First-principles data

compound  theory  remark  result
Ba(110)/B-terminated CuAl2-type W2B(001) stack  r2SCAN+rVV10  -  work of separation 2.19 J m⁻²; interfacial work of adhesion (bounded above by 2γ of the metal) 0.80 J m⁻²; contact angle 0 °; equilibrium interfacial distance d_0 2.12 Å
CrO2(100) (P4_2/mnm)/V2AlC(10-10) (P6_3/mmc) interface  r2SCAN+rVV10  -  work of separation 2.61 J m⁻²; shortest interatomic distance across the interface 1.78 Å; contact potential difference 2.15 eV
YAg(100) (Pm-3m)/Mg2PN3(100) (Cmc2_1) interface  r2SCAN+rVV10  this method failed a lab check: work of separation  work of separation 2.18 J m⁻²
TiH2(101) (I4/mmm)/TiAl3(001) (I4/mmm) interface  r2SCAN+rVV10  -  work of separation 3.01 J m⁻²; shortest interatomic distance across the interface 1.83 Å; contact potential difference -0.36 eV
NbN(10-11) (P-6m2)/TiO2(101) (I4_1/amd) interface  r2SCAN+rVV10  this method failed a lab check: work of separation  work of separation 2.48 J m⁻²
P-3m1 TiSe2(0001) on R-3c NdAlO3(0001)  r2SCAN+rVV10  this method failed a lab check: work of separation  work of separation 0.35 J m⁻²
NiAl(110)/aluminium diboride-type ScB2(10−11) stack  r2SCAN+rVV10  -  work of separation 2.93 J m⁻²; interfacial work of adhesion (bounded above by 2γ of the metal) 2.93 J m⁻²; contact angle 62 °; equilibrium interfacial distance d_0 1.83 Å
CuTe(001) (Pmmn)/CdZnTe2(001) (P-4m2) [zincblende (100)] interface  r2SCAN+rVV10  this method failed a lab check: work of separation  work of separation 0.25 J m⁻²
LiRhO2(0001) (R-3m)/BaAl2O4(0001) (P6_322) interface  r2SCAN+rVV10  -  work of separation 2.31 J m⁻²; shortest interatomic distance across the interface 1.80 Å; interfacial dipole energy -0.66 eV
RuAl(110)/ζ-Fe2N-type W2C(111) stack  r2SCAN+rVV10  -  work of separation 3.67 J m⁻²; interfacial work of adhesion (bounded above by 2γ of the metal) 3.67 J m⁻²; contact angle 69 °; equilibrium interfacial distance d_0 1.79 Å
Fddd TiSi2(001) on Fm-3m Rb2PbCl6(111)  r2SCAN+rVV10  this method failed a lab check: work of separation  work of separation 1.90 J m⁻²
Tl(0001)/HfO2(101) (tetragonal zirconia type) stack  r2SCAN+rVV10  this method failed a lab check: a work of adhesion's change between two substrates  work of separation 0.48 J m⁻²; interfacial work of adhesion (bounded above by 2γ of the metal) 0.48 J m⁻²; contact angle 89 °
PaIr3(100) (Pm-3m)/Al2O3(100) (C2/m) interface  r2SCAN+rVV10  this method failed a lab check: work of separation  work of separation 1.03 J m⁻²
La(111)/wolframite-type ZnWO4(010) stack  r2SCAN+rVV10  this method failed its lab check  work of separation 2.13 J m⁻²; interfacial work of adhesion (bounded above by 2γ of the metal) 1.70 J m⁻²; contact angle 0 °
Nb(110) (Im-3m)/Y2GeO5(20-1) (C2/c) interface  r2SCAN+rVV10  this method failed a lab check: work of separation  work of separation 1.92 J m⁻²
Cmcm VB(111) on R-3m RbDyO2(10-14)  r2SCAN+rVV10  this method failed a lab check: work of separation  work of separation 1.37 J m⁻²